Calculated properties

Q: What does PBEsol give for Al3As4In3P2 (No. 156)?
A: The E_form is -0.31 eV per atom.

Task: estimate the MS-B86bl result for UCu2As2 (P-3m1).
Answer: E_form -0.30 eV per atom

Q: What does PBEsol give for Mn5FeAu2N2 (I4/mmm)?
A: The E_form is -0.23 eV per atom.

Task: estimate the r²SCAN+rVV10 result for Sb3ScSe4Te2 (No. 8) (remark: doubtful: it includes the strain energy of another functional's geometry).
Answer: E_form -0.60 eV per atom